Crystal; Space group; Case; Method; Remark; Substitution energy [eV]
TaNbMo4P6; Cm; Sb substituting for P (site 2 of 3), 1 in 12; DFT-PBEsol; -; 2.65
In6SbAs2P3; P31m; Sn substituting for In (next to 2 As, 1 P and 1 Sb), 1 in 18; DFT (r2SCAN); doubtful; 1.01
KCaCO3F; P-6m2; Rb substituting for K, 1 in 4; MACE-MPA-0 (machine-learned potential); -; 0.19
B20 rhodium silicide; P2_13, No. 198; Sb_Si center, 1 out of 16; PET-OMat-S (machine-learned potential); -; 1.99
berndtite (tin disulfide); P-3m1, No. 164; Sb_Sn center, (0001)-oriented, in-plane biaxial strain of -1.6%, 1 of 18 sites doped; MACE-MPA-0+D3(BJ) (machine-learned potential); -; 0.95
Sn2SiGe3; P3m1, No. 156; In_Sn center (next to 4 Ge), 1 out of 8; DFT-PBE; -; 0.24
fluorite-type CuAl2; -; Zn_Al center, 1 out of 16; DFT (r2SCAN); doubtful; 0.54
half-Heusler SnPtTi; -; vanadium substitutional on Ti, 1 out of 8; DFT (r2SCAN); doubtful: it includes the strain energy of another functional's geometry; 1.65
Zr3GeO8; I-42m, No. 121; Nb_Zr center (4-fold site), 1 out of 6; DFT-PBEsol; doubtful: it includes the strain energy of another functional's geometry; 3.41
Sr3P4; Cc; Ge substituting for P (8-fold site), 1 in 16; DFT-PBEsol; -; 1.12
ordered W0.5Mo0.5Si2; P2, No. 3; Nb_W center (site 2 of 2), 1 out of 6; DFT-PBE; doubtful: it includes the strain energy of another functional's geometry; -0.99
t-zirconia; -; Ti_Zr center, 1 out of 8; MACE-MPA-0 (machine-learned potential); -; 1.21